DFT results

crystal, space group, case, theory, remark, result
PtNi2Cu3, P3m1, "(11-20) surface, 3.9 Å film", HSE06, doubtful, WF 4.36 eV
In3Ga4P5As2, "Cm, #8", "neutral antisite Ga on the As sublattice (next to 4 Ga), 42 atoms per supercell", r2SCAN, "doubtful: the moment doesn't fit the electron count, so bands are partly filled on this k-mesh", net spin magnetisation per cell 1.098 μB; largest local magnetic moment (spin contribution) 0.115 μB
Ba3Mg2, "P4/mmm, #123", "(110) surface, 9.1 Å thick film", r2SCAN, -, WF 2.46 eV
SrCaAu2Zn2, "P-3m1, #164", "(11-20) surface, 4.5 Å thick film", r²SCAN+SOC, -, WF 3.14 eV
ordered W0.5Mo0.5O3, "Pm, #6", "nanosheet, 2-layer stack", PBEsol, doubtful, valence band maximum below the vacuum level 8.68 eV
Yb2Co3NiSi4, "C222, #21", -, AM05, -, density of states N(E) averaged over approximately EF ± 0.4 eV 0.542 states/eV per atom
CdHg2SeTe2, Cm, "neutral Cd interstitial, 36-atom cell, from the pure elements", LDA, doubtful: it includes the strain energy of another functional's geometry, ΔEf 1.15 eV
SrMg2Pt, "Cmcm, #63", "(001) surface, 16.2 Å thick film", PET-MAD-S 1.6 (machine-learned potential), -, γ_surf 0.72 J m-2
clinopyroxene CaFeGe2O6, -, "(001) surface, 7.8 Å thick film", r2SCAN, -, largest local magnetic moment (spin contribution) 3.520 μB
MgTl2SiTe2Se2, "C2, #5", -, PET-OMat-S (machine-learned potential), -, arithmetic mean of the Voigt and Reuss shear moduli 8.44 GPa; E_Hill 21.13 GPa; highest Gamma-point phonon wavenumber of the calculated cell 387.9 1/cm; excess enthalpy over a mechanical mixture of I-42m MgTl2SiTe4 and I-42m MgTl2SiSe4 2.794 meV/atom; Voigt-Reuss-Hill Poisson ratio ν_VRH 0.253; aggregate compressional wave velocity VP 2.093 km/s
PbSnSe2, R3m, "sheet, 1 layer", HISS, doubtful, valence band maximum below the vacuum level 6.35 eV
ordered Zn0.5Cd0.5O, "Cm, #8", -, r²SCAN+SOC, -, excess enthalpy over a mechanical mixture of P63mc ZnO and P63mc CdO 6.374 meV/atom
LaYNi4Sn2, P-6m2, "(11-20) surface, 6.5 Å film", HSE06, -, computed Eg 0.00 eV
ZrPd2Cu, "I4/mmm, #139", -, r²SCAN+rVV10, -, enthalpy of formation -0.63 eV per atom
LaFeCoB2, "I-4m2, #119", -, HSEsol, -, atomic volume 13.0 Å³ per atom
AgCu6, "R-3, #148", "(11-20) surface, 10.2 Å thick film", HSE06, -, WF 4.27 eV